First-principles data

Task: estimate the DFT-r2SCAN result for a neutral Rh vacancy in CdPtRh2O6 (Cmmm) (30-atom cell, from the pure elements).
Answer: E_f 5.08 eV